Computed values

Crystal & Case & Theory & Remark & Reaction energy of the ligand's uptake [eV] \\
\hline
chlorinated m-HfO2(-111) with 9.2 Cl/nm² & reaction Hf(NMe2)2* + Cl* + HNMe2(g) → Hf(NMe2)3* + HCl(g) at a top Hf atom (originally bonded to 4 O and 3 Cl), 1.31 nm^2 surface supercell & RPBE//r2SCAN+rVV10 & not checked against measurements; includes the strain of a crowded layer; may include a rearrangement of the surface & 0.61 \\
fivefold-coordinated site on the α-AlF3 (01-12) surface & reaction Al(NMe2)* + F* + HNMe2(g) → Al(NMe2)2* + HF(g) at a top Al atom (originally bonded to 5 F), 1.92 nm^2 surface supercell & rev-vdW-DF2//r2SCAN+rVV10 & not checked against measurements; a state may be metastable & 1.53 \\
clean (10-10)-oriented slab of wurtzite ZnO & reaction Zn* + CH3OH(g) → Zn(OCH3)* + H* (on O) at a top Zn atom (originally bonded to 3 O), 1.34 nm^2 surface supercell & ωB97M-V//r2SCAN+rVV10 & not checked against measurements; a state may be metastable & -1.33 \\
clean hexagonal La2O3(0001) surface & reaction LaCl3* + PEt3(g) → LaCl3(PEt3)* at a top La atom (originally bonded to 6 O), 1.20 nm^2 surface supercell & HSE06-D3(BJ)//r2SCAN+rVV10 & not checked against measurements; a state may be metastable & -0.82 \\
GaN(0001), with three F for every four top Ga atoms & reaction Ga(CH3)2* + F* + CH4(g) → Ga(CH3)3* + HF(g) at a top Ga atom (originally bonded to 3 N and 3 F), 1.40 nm² cell & r2SCAN+rVV10 & not checked against measurements; a state may be metastable; the polar slab has an unscreened field & 1.86 \\
β-ZrF4(100) & reaction Zr* + F* + Sn(acac)2(g) → Zr(acac)* + SnF(acac)(g) at a top Zr atom (originally bonded to 6 F), 1.54 nm² cell & rev-vdW-DF2//r2SCAN+rVV10 & not checked against measurements & -1.13 \\
GaF3(01-12) surface at a six-coordinate site & reaction Ga(CH3)2* + F* + Al(CH3)3(g) → Ga(CH3)3* + AlF(CH3)2(g) at a top Ga atom (originally bonded to 6 F), 2.01 nm^2 surface supercell & r2SCAN+rVV10 & not checked against measurements; a state may be metastable & -0.41 \\
CaF2(111) surface & reaction CaCl* + F* + HCl(g) → CaCl2* + HF(g) at a top Ca atom (originally bonded to 7 F), 1.52 nm^2 surface supercell & r2SCAN+rVV10 & not checked against measurements & -0.10 \\
(0001) surface of fluorinated α-Al2O3, 10.2 F atoms/nm² & reaction AlI2* + F* + SiI4(g) → AlI3* + SiFI3(g) at a top Al atom (originally bonded to 3 F and 3 O), on a reconstructed surface, cell area 1.37 nm² & r2SCAN+rVV10 & not checked against measurements; a state may be metastable; the starting site has a lower form; the surface has many rebuilt forms, and lower ones may exist & 0.96 \\
SnF4(001) & reaction Sn(acac)3* + F* + Sn(acac)2(g) → Sn(acac)4* + SnF(acac)(g) at a top Sn atom (originally bonded to 6 F), 1.65 nm² cell & rev-vdW-DF2//r2SCAN+rVV10 & not checked against measurements; a state is an ion pair, not a neutral adsorbed molecule; a state may be metastable; crowded by its periodic images & 0.01 \\
clean rutile TiO2(110) surface & reaction Ti* + Htfac(g) → Ti(tfac)* + H* (on O) (tfac = trifluoroacetylacetonate) at a top Ti atom (originally bonded to 5 O), 1.15 nm^2 surface supercell & RPBE//r2SCAN+rVV10 & not checked against measurements; sensitive to the slab's thickness & -0.12 \\
HfF4(100) with one added HfF4 unit & reaction Hf* + F* + SiCl4(g) → HfCl* + SiFCl3(g) at the added Hf atom (originally bonded to 6 F), 1.52 nm² cell & ωB97M-V//r2SCAN+rVV10 & not checked against measurements & -0.28 \\